Computed values

Task: estimate the r2SCAN meta-GGA result for the (20-23) surface of WMo3N6 in P63/mcm.
Answer: specific surface energy 2.45 J m⁻²

Q: What does r2SCAN meta-GGA give for the (0001) surface of VTc6Ge in P-6m2?
A: The specific surface energy is 2.05 J m⁻².

Q: What does r2SCAN meta-GGA give for PbIn<sub>2</sub>S<sub>4</sub> (100) in Pnma?
A: The specific surface energy is 0.39 J m⁻².

Q: What does r2SCAN meta-GGA give for the (11-21) surface of BaPt3Ge2 in P6/mmm (remark: perhaps lowered by a distortion)?
A: The specific surface energy is 0.51 J m⁻².